DFT results

Calculations on the (110) facet of Mn2ZnAl in P4/mmm (film thickness 7.7 Å) with DFT (LDA) yield a work function φ of 4.2 eV. Calculations on the (10-10) surface of In2AlP3 in P-3m1 (13.2 Å film) with DFT-PBEsol yield a work function φ of 4.6 eV. With DFT (LDA), we obtain for a two-dimensional crystal of ZrSnS4 in P2/m (layer count 2) (remark: doubtful) a work function φ of 6.7 eV. Calculations on the (010) facet of NbMo in Cmmm (film thickness 9.2 Å) with AM05 yield a work function φ of 4.0 eV. Calculations on the (100) facet of arsenopyrite (FeAsS) (film thickness 5.2 Å) with DFT-PBE (remark: doubtful) yield a work function φ of 4.7 eV. With DFT-PBEsol, we obtain for the (101) facet of ThCr2Si2-type BaRh2As2 (film thickness 7.7 Å) a work function φ of 3.8 eV. Calculations on a two-dimensional crystal of CdFeCl4 in C2/m (number of layers: 1) with rev-vdW-DF2 yield a work function φ of 5.7 eV. Calculations on a two-dimensional crystal of ZrTe2 in P-3m1 (layer count 4) with optB88-vdW yield a work function φ of 5.1 eV. Calculations on the (100) facet of RuNiAl3 in I4mm (film thickness 9.2 Å) with DFT-PBE yield a work function φ of 4.2 eV. With DFT-PBEsol, we obtain for the (11-20) surface of CoNiCu in P3m1 (4.9 Å film) a work function φ of 4.5 eV. With DFT-PBEsol, we obtain for the (010) facet of CoPtAl2 in Pmc2_1 (film thickness 5.2 Å) a work function φ of 4.3 eV. Calculations on the (001) facet of NiSi in Pmmn (film thickness 14.0 Å) with DFT-PBEsol yield a work function φ of 4.6 eV. As measured, NiSi (Pnma) has a work function of 4.84 eV. With DFT-PBE, we obtain for a (111)-oriented film of La2MnGa6 (about 10 Å thick, orientation given in the ordered crystal's axes, with aluminum in place of the outermost gallium) a work function φ of 4.0 eV. Calculations on a two-dimensional crystal of TiMoTe3Se with DFT (LDA) yield a work function φ of 5.1 eV. With DFT-PBE, we obtain for a (11-20)-oriented film of LuLa (around 11 angstroms thick, outermost lanthanum swapped out for scandium) a work function φ of 3.2 eV. With DFT (r2SCAN), we obtain for the (010) surface of NbWMo2 in Cmm2 (4.5 Å film) a work function φ of 4.5 eV.